Q: What does LAK + defect scattering theory give for an added Si atom in Ni3Si (Pm-3m) (having taken the site of one Ni, which it pushed off) (remark: not checked against measurements; less reliable, as a host atom has left its site)?
A: The dρ_0/dc (c → 0) is 99.5 μΩ cm per at.%.

Task: estimate the r²SCAN result for chromium at the coincidence-lattice interface of copper (111) with the titanium-terminated (111) face of TiN (substituting on the most compressed Cu site, one solute atom per 0.66 nm², matched at 4:3 surface cells, rotated by 30°, TiN strained by -2.4% and -2.4%) (remark: not checked against measurements; an idealized interface, with no sites tried inside the TiN).
Answer: dopant or impurity segregation energy, bulk Cu substitutional site as zero (negative if trapped) 0.00 eV

Q: What does HSE give for Al on Zr's site next to Ta on Zr's site in monoclinic ZrO2 (P21/c) (charge +1, spin 1/2, about C1 symmetry, nucleus: O with 1 Al at 1.85 Å and 2 Zr at 2.05 to 2.17 Å, 2.67 Å from the atom with the most spin) (remark: a lower, rearranged state exists)?
A: The smallest-magnitude principal value of the ¹⁷O hyperfine tensor is -0.70 MHz, the ¹⁷O principal hyperfine coupling constant (middle by magnitude) is -0.77 MHz, the ¹⁷O HFC principal value A_ii (greatest in magnitude) is -19.6 MHz and the core contribution to the ¹⁷O Fermi contact term is 5.05 MHz.

Q: What does HSE06 on r2SCAN+rVV10 geometries give for an AbC–BccB-stacked parallel van der Waals heterobilayer of GaSe-type AlSe on PtSe2 (stacking listed bottom to top, anions in uppercase, layers strained to a common in-plane lattice constant) (remark: not checked against measurements)?
A: The vacuum-aligned VBM (upper-side vacuum as zero, at 0.24 of the Γ-to-K path) is -5.918 eV, the VBM weight on layer 1 from the bottom is 64 %, the VBM weight on layer 2 from the bottom is 36 %, the CB minimum w.r.t. the vacuum above the top surface (k at 0.44 of Γ→M) is -4.071 eV, the proportion of the conduction-band-edge state localised in layer 1 from the bottom is 97 % and the proportion of the conduction-band-edge state localised in layer 2 from the bottom is 3 %.